Formula & Symmetry & Theory & Remark & Result \\
\hline
Sr2MgZnN & P4/mmm, tetragonal & DFT-PBEsol & - & elastic modulus C33 99.81 GPa; elastic modulus C44 28.74 GPa; free-carrier plasma energy averaged over all directions 3.311 eV; in-plane Drude plasma frequency 3.373 eV; intraband plasma frequency ω_p (E ∥ c) 3.183 eV; orientation-averaged ρλ product 18.41 10⁻¹⁶ Ω m² \\
VB3 & R-3m, rhombohedral & DFT-r2SCAN & - & elastic modulus C33 207.3 GPa; elastic modulus C44 213.0 GPa; Poisson's ratio ν_H in the Hill approximation 0.217; polycrystalline longitudinal sound velocity 10.39 km/s; transverse wave speed c_T in a polycrystalline solid 6.248 km/s; Debye characteristic temperature from elastic data 1011 K \\
Zr3BC3 & P4/mmm, tetragonal & DFT-HSE06 & - & elastic modulus C33 542.7 GPa; elastic modulus C44 111.0 GPa; Poisson's ratio ν_H in the Hill approximation 0.221; polycrystalline longitudinal sound velocity 8.151 km/s; transverse wave speed c_T in a polycrystalline solid 4.881 km/s; Debye characteristic temperature from elastic data 698.1 K \\
Ga2InN2As & P3m1, trigonal & DFT-PBEsol & - & elastic modulus C33 211.7 GPa; elastic modulus C44 43.96 GPa; free-carrier plasma energy averaged over all directions 2.348 eV; in-plane Drude plasma frequency 2.717 eV; intraband plasma frequency ω_p (E ∥ c) 1.336 eV; orientation-averaged ρλ product 54.17 10⁻¹⁶ Ω m² \\
RbCu4S3 & P4/mmm, tetragonal & DFT-PBEsol & - & elastic modulus C33 67.91 GPa; elastic modulus C44 24.44 GPa; Poisson's ratio ν_H in the Hill approximation 0.306; polycrystalline longitudinal sound velocity 3.990 km/s; transverse wave speed c_T in a polycrystalline solid 2.109 km/s; Debye characteristic temperature from elastic data 271.3 K \\
Mg2Ti4CN & P-3m1 & DFT-PBEsol & - & elastic modulus C33 200.1 GPa; elastic modulus C44 35.72 GPa; Poisson's ratio ν_H in the Hill approximation 0.259; polycrystalline longitudinal sound velocity 7.120 km/s; transverse wave speed c_T in a polycrystalline solid 4.063 km/s; Debye characteristic temperature from elastic data 548.0 K \\
YTaN2 & P63/mmc & DFT-PBEsol & - & elastic modulus C33 521.3 GPa; elastic modulus C44 183.1 GPa; Poisson's ratio ν_H in the Hill approximation 0.228; polycrystalline longitudinal sound velocity 6.902 km/s; transverse wave speed c_T in a polycrystalline solid 4.096 km/s; Debye characteristic temperature from elastic data 592.8 K \\
K2MgSiS4 & I-42m & DFT-PBEsol & - & elastic modulus C33 96.82 GPa; elastic modulus C44 11.45 GPa; maximum zone-centre phonon frequency ω_max of the modelled cell 503.7 cm^-1; Poisson's ratio ν_H in the Hill approximation 0.270; polycrystalline longitudinal sound velocity 4.599 km/s; transverse wave speed c_T in a polycrystalline solid 2.581 km/s \\
V4NiGaC2 & P-6m2 & DFT-PBEsol & - & elastic modulus C33 361.8 GPa; elastic modulus C44 111.6 GPa; Poisson's ratio ν_H in the Hill approximation 0.266; polycrystalline longitudinal sound velocity 7.417 km/s; transverse wave speed c_T in a polycrystalline solid 4.189 km/s; Debye characteristic temperature from elastic data 622.1 K \\
AgCu2Al2 & P3m1, trigonal & DFT-PBEsol & - & elastic modulus C33 230.8 GPa; elastic modulus C44 50.53 GPa; Poisson's ratio ν_H in the Hill approximation 0.302; polycrystalline longitudinal sound velocity 5.424 km/s; transverse wave speed c_T in a polycrystalline solid 2.890 km/s; Debye characteristic temperature from elastic data 391.1 K \\
BaHfV2O8 & P-3m1, trigonal & DFT (LDA) & - & elastic modulus C33 114.2 GPa; elastic modulus C44 25.15 GPa; Poisson's ratio ν_H in the Hill approximation 0.339; polycrystalline longitudinal sound velocity 4.971 km/s; transverse wave speed c_T in a polycrystalline solid 2.453 km/s; Debye characteristic temperature from elastic data 326.2 K \\
Y3ZnCu2 & P4/mmm, tetragonal & DFT-PBEsol & - & elastic modulus C33 114.8 GPa; elastic modulus C44 42.26 GPa; free-carrier plasma energy averaged over all directions 4.053 eV; in-plane Drude plasma frequency 4.194 eV; intraband plasma frequency ω_p (E ∥ c) 3.756 eV; orientation-averaged ρλ product 13.98 10⁻¹⁶ Ω m² \\
TiPd2O6 & P-31m, trigonal & DFT-PBEsol & - & elastic modulus C33 239.9 GPa; elastic modulus C44 149.5 GPa; Poisson's ratio ν_H in the Hill approximation 0.294; polycrystalline longitudinal sound velocity 7.558 km/s; transverse wave speed c_T in a polycrystalline solid 4.085 km/s; Debye characteristic temperature from elastic data 625.1 K \\
La2Rh3Ni & R-3m, rhombohedral & DFT-PBEsol & - & elastic modulus C33 228.0 GPa; elastic modulus C44 34.96 GPa; Poisson's ratio ν_H in the Hill approximation 0.360; polycrystalline longitudinal sound velocity 4.492 km/s; transverse wave speed c_T in a polycrystalline solid 2.103 km/s; Debye characteristic temperature from elastic data 271.5 K \\
SrB2SiO6 & R-3, rhombohedral & DFT-PBEsol & - & elastic modulus C33 143.4 GPa; elastic modulus C44 43.19 GPa; Poisson's ratio ν_H in the Hill approximation 0.290; polycrystalline longitudinal sound velocity 7.721 km/s; transverse wave speed c_T in a polycrystalline solid 4.200 km/s; Debye characteristic temperature from elastic data 644.4 K \\
B3N2P & I-4m2 & vdW-DF3-opt1 & - & elastic modulus C33 558.6 GPa; elastic modulus C44 288.8 GPa; Poisson's ratio ν_H in the Hill approximation 0.142; H_V (empirical estimate) 37.85 GPa; polycrystalline longitudinal sound velocity 13.51 km/s; transverse wave speed c_T in a polycrystalline solid 8.725 km/s \\
Ta2Zr2Ru & I4/mmm & DFT-r2SCAN & doubtful: it relaxed to a cell whose proportions differ from the given one's by over 8% & elastic modulus C33 210.9 GPa; elastic modulus C44 55.21 GPa; Poisson's ratio ν_H in the Hill approximation 0.308; polycrystalline longitudinal sound velocity 4.462 km/s; transverse wave speed c_T in a polycrystalline solid 2.349 km/s; Debye characteristic temperature from elastic data 290.0 K \\
Pb2Si3 & R-3m & DFT-PBEsol & - & elastic modulus C33 100.1 GPa; elastic modulus C44 24.65 GPa; Poisson's ratio ν_H in the Hill approximation 0.275; polycrystalline longitudinal sound velocity 3.844 km/s; transverse wave speed c_T in a polycrystalline solid 2.143 km/s; Debye characteristic temperature from elastic data 235.6 K \\
YLaNi4Ga2 & P-6m2 & DFT-PBEsol & - & elastic modulus C33 112.5 GPa; elastic modulus C44 26.18 GPa; Poisson's ratio ν_H in the Hill approximation 0.322; polycrystalline longitudinal sound velocity 4.428 km/s; transverse wave speed c_T in a polycrystalline solid 2.270 km/s; Debye characteristic temperature from elastic data 295.8 K \\
Ba2SrCaAg & P4/mmm, tetragonal & DFT-PBEsol & - & elastic modulus C33 30.60 GPa; elastic modulus C44 8.17 GPa; free-carrier plasma energy averaged over all directions 2.277 eV; in-plane Drude plasma frequency 2.315 eV; intraband plasma frequency ω_p (E ∥ c) 2.201 eV; orientation-averaged ρλ product 36.74 10⁻¹⁶ Ω m² \\
NbWSiC3 & P3m1, trigonal & DFT-PBEsol & - & elastic modulus C33 433.2 GPa; elastic modulus C44 44.03 GPa; Poisson's ratio ν_H in the Hill approximation 0.340; polycrystalline longitudinal sound velocity 6.588 km/s; transverse wave speed c_T in a polycrystalline solid 3.245 km/s; Debye characteristic temperature from elastic data 470.6 K \\
NbPdSi & P63/mmc & DFT-PBEsol & - & elastic modulus C33 253.5 GPa; elastic modulus C44 72.04 GPa; free-carrier plasma energy averaged over all directions 3.297 eV; in-plane Drude plasma frequency 3.192 eV; intraband plasma frequency ω_p (E ∥ c) 3.498 eV; orientation-averaged ρλ product 16.39 10⁻¹⁶ Ω m² \\
BSi2Sb & I-42d, tetragonal & DFT-PBEsol & - & elastic modulus C33 151.3 GPa; elastic modulus C44 81.04 GPa; Poisson's ratio ν_H in the Hill approximation 0.229; polycrystalline longitudinal sound velocity 6.514 km/s; transverse wave speed c_T in a polycrystalline solid 3.864 km/s; Debye characteristic temperature from elastic data 483.9 K \\
ZrTa2Nb3 & P4/mmm, tetragonal & DFT-PBEsol & - & elastic modulus C33 221.2 GPa; elastic modulus C44 33.97 GPa; free-carrier plasma energy averaged over all directions 6.603 eV; in-plane Drude plasma frequency 7.166 eV; intraband plasma frequency ω_p (E ∥ c) 5.301 eV; orientation-averaged ρλ product 5.329 10⁻¹⁶ Ω m² \\